Sr$_{2}$CuGa$_{3}$Sn$_{4}$ (space group P-4m2, No. 115)
functional: r2SCAN
atomic volume: 25.2 Å³ per atom

LiCm(CN2)2 (space group P21/m)
functional: r2SCAN
absolute local spin moment on curium including SOC: 6.37 μ_B